compound; symmetry; system; theory; remark; heat of formation [eV per atom]
RuCr2MoN4; Pmm2; -; SevenNet-0 (machine-learned potential); -; -0.14
Cd₇S₆Se; R3m; -; GGA-PBE; -; -0.63
Zn₄BeTe₅; I-4m2; -; GGA-PBE; -; -0.42
CoMnV₂Sb₂; R3m; -; GGA-PBE; -; -0.18
Ba2FeTaO6; P4/mmm; -; LAK; doubtful: it includes the strain energy of another functional's geometry; -2.89
Ge₂BiSbTe₅; P1; P1 order with 56% unlike pairs; PET-OMat-S (machine-learned potential); -; -0.10
Pb3C2Ge; P3m1; -; GGA-PBEsol; -; 1.19
HgSrN; P42/mmc; -; GGA-PBE; -; -0.06
Be₂Na₂AsSb; P-6m2; -; PET-MAD-S 1.6 (machine-learned potential); -; -0.38
Li₃TlH₈N₄; I-4; -; PET-OMAD-S (machine-learned potential); -; -0.43
HfMg₂GeO₆; R3; -; SevenNet-0 (machine-learned potential); -; -2.66
K4PtPdC4; P-3m1; -; GGA-PBEsol; -; 0.01
TaLaBa₂O₆; C2/m; -; GGA-PBEsol; -; -3.17
Mg2Zn3S4Se; R3m; -; GGA-PBEsol; -; -0.99
Lu2MnGeTe5; P3m1; -; GGA-PBEsol; doubtful: it includes the strain energy of another functional's geometry; -0.69
InLu₄LiS₈; F-43m; -; GGA-PBEsol; -; -1.74